{"formula": "Ag3(SO4)F", "sg": "P-43m", "xc": "rev-vdW-DF2", "volumetric mass density [g/cc]": 5.77, "ΔE vs. competing phases [meV/atom]": 11}